Simulation summary

Task: estimate the MACE-MPA-0 (machine-learned potential) result for BaTi$_2$HfO$_6$ in P4/mmm (at 16 GPa).
Answer: volume 11.3 Å³ per atom